Formula & Space group & Case & Theory & Remark & Result \\
\hline
one adsorbed Ru atom on an Ta(110) substrate & - & - & r²SCAN+rVV10 & this method missed its lab check on metal adatoms & E$_{ad}$, free-atom reference (negative for exothermic adsorption) -6.925 eV \\
neutral complex [Cu(NO$_{3}$)$_{2}$(H$_{2}$O)$_{4}$] in water & - & octahedral, doublet, ligand bound by 2 O; ligand, in any protonation state: nitrate & B3LYP-D4/C-PCM with no outer waters & - & internuclear distance between the most positively charged H and the O bonded to it 0.972 Å; zero-point energy (ZPE) 340.9 kJ mol⁻¹; coordination number of copper 6 \\
amorphous In-Ga mixed oxide with a molar In-to-Ga ratio of 1:1 & - & In atom (bonded to 5 O; 2.76 Å from the defect) at interstitial H (charge -1; as a hydroxyl; nearest metals Ga at 2.3 Å, In at 2.5 Å, In at 2.8 Å, In at 3.1 Å and In at 3.4 Å) & r2SCAN & such values missed their lab check, which had only other elements; a learned potential made the glass; metals trap two of the electrons, and in HSE06 such forms are almost never as stable as charge +1; includes a lasting rearrangement of the glass & ¹¹⁵In nuclear quadrupole coupling constant (C_Q) 185 MHz; EFG tensor asymmetry 0.64 \\
α-cristobalite SiO2(101) with 4.9 single silanols per nm² & - & reaction O-Hf(NEtMe)3* + H2 → O-HfH(NEtMe)2* + HNEtMe (co-reactant's ligand exchange; following O-H* + Hf(NEtMe)4 → O-Hf(NEtMe)3* + HNEtMe; the grafted Hf is bonded to one O and one OH of the surface), 1.63 nm² cell & r²SCAN+rVV10 & - & ΔZPE‡ (transition state minus adsorbed state) 0.07 eV; ΔZPE of the transition state relative to the separated reactants 0.13 eV; change in zero-point energy on adsorption, before reaction 0.07 eV; ZPE correction to the reaction energy, separated reactants → separated products 0.19 eV \\
near-interface O vacancy in GeO$_{2}$/Ge(001) & - & 0.6 Å into the amorphous GeO2 from interface 1, total charge 0, reaction: Ge-Ge + H2O → Ge-OH + H-Ge & r2SCAN & one path at one site in one model; an end point may not be fully relaxed; may include a change elsewhere in the stack; the path dips below its start; not checked against measurements & forward energy barrier 0.53 eV; reaction energy -0.47 eV \\
gaseous Sn(CF3)⁺ & - & singlet, cation of: (trifluoromethyl)tin & ωB97X-D3(BJ) & - & ZPE 0.349 eV; harmonic frequency of the softest vibrational mode 75 1/cm; highest harmonic frequency 1166 1/cm \\
SiO2 on Si0.75Ge0.25(001) strained to Si & - & Si dangling bond (backed by two Si and one Ge, a model of the Pb1 centre) near the interface, 1.0 Å into the Si0.75Ge0.25 from interface 1, total charge -1, reaction: Si-H + H in a bond of the channel → bare Si + H2 & HSE06 & one path at one site in one model; the bonds that change differ from those named; this method missed its lab check & energy of the transition state relative to the neutral dangling bond alone, H2 in the gas and an electron at the conduction edge of Si0.75Ge0.25 1.14 eV \\
AlAs & #216 & Mg substituting for Al at an intrinsic stacking fault (ISF) on (111), in the q = -1 charge state & HSE06 on r²SCAN geometries & not checked against measurements & dopant segregation energy at the site closest to the fault plane, taken from the side of the polar fault with the lower dopant energy, negative values meaning segregation is favored -0.011 eV; dopant segregation energy at the most favorable site near the fault, taken from the side of the polar fault with the lower dopant energy, negative values meaning segregation is favored -0.019 eV \\
(2×1)-reconstructed Si(100) surface with each dimer atom capped by one F & - & C atom (bonded to H, N and C; one of 2 alike) of intact adsorbed pyridine, adsorbed at an areal density of 0.85/nm² & r²SCAN ΔSCF on r²SCAN+rVV10 geometries & not checked against measurements; at best metastable, as a reacted form is lower; less sure, as electrons probably drifted into a level that the hole pulls down & core-level C 1s binding-energy shift (relative to C bonded to H, N and C in gaseous pyridine) 0.81 eV; final-state (screening) part of the C 1s shift (relative to C bonded to H, N and C in gaseous pyridine) -2.18 eV \\
one Sb atom on free-standing monolayer 1H-MoS2 with a 21.8° tilt boundary of pentagons and heptagons, with Mo-Mo bonds & - & where it lands & r²SCAN+rVV10 & this method missed its lab check & absolute out-of-plane displacement from the sheet mid-plane 2.30 Å \\
HfO$_{2}$ (monoclinic, (001) orientation) on SiO$_{2}$ (amorphous) & - & O atom (bonded to 1 H at 0.97 Å and 2 Si at 1.74 to 1.75 Å; bonded to the added H; 6.3 Å into the amorphous SiO2 from the interface) at interstitial H (charge +1; 6.7 Å into the amorphous SiO2 from the interface) in a stack & r²SCAN ΔSCF on HSE06 geometries & atoms' shifts narrowly missed their lab check; one small model of the interface; includes this model's interface dipole & O 1s CLS vs. the average BE in the defect-free m-HfO$_{2}$ interior 5.91 eV \\
RuAl & Pm-3m & Fe migration by the vacancy mechanism, on Ru's site, paired with a vacancy of Ru & optB86b-vdW on r²SCAN geometries & not checked against measurements; an upper bound; activation energies built on it missed their lab check & 3D migration barrier 2.25 eV; energy of the highest solute–vacancy exchange transition state above the lowest-energy solute–vacancy pair 1.90 eV \\
surface reaction CCH$_{2}$CH$_{2}$CH(O)CHC* + O* ⟶ CCHCH$_{2}$CH(O)CHC* + OH* on the W(110) slab & - & - & r²SCAN+rVV10//rev-vdW-DF2 & the same calculation in rev-vdW-DF2 missed its lab check & E$_{TS}$ − E$_{IS}$, with the reactants adsorbed separately as the initial state 1.60 eV \\
Cl at the coincidence interface of Ir(111) with TiN(001) & - & one solute atom per 1.02 nm², matched at 16:11 surface cells, rotated by 4.3°, TiN strained by 3.6% and 0.3% & r2SCAN & this method missed its lab check; an idealized interface, with no sites tried inside the TiN & free-surface minus interface segregation energy per solute atom (Rice-Wang, negative = embrittling), with the solute on the TiN fracture surface -4.69 eV; shift in the work of separation per unit interface area due to segregation, for cleavage leaving the solute on TiN -0.73 J/m² \\
tetragonal (P42/nmc) HfO2 with Al on 6.25% of the cation sites and V on 6.25% of the cation sites & - & stress-free, one quasi-random Hf28Al2V2O64 cell & r2SCAN & not checked against measurements; the tetragonal cell is distorted, and is tetragonal only on average & min(a$_{pc}$, b$_{pc}$, c$_{pc}$) 5.038 Å; middle pseudocubic lattice parameter 5.060 Å; longest cell edge in the pseudocubic setting 5.207 Å \\
atomic carbon adsorbed on CoSi(100) exposing both Co and Si atoms & - & - & optB88-vdW//rev-vdW-DF2 & the same calculation in rev-vdW-DF2 missed its lab check; the surface itself rearranges & E$_{form}$ using CH$_{4}$ gas and H$_{2}$ gas as references 2.52 eV \\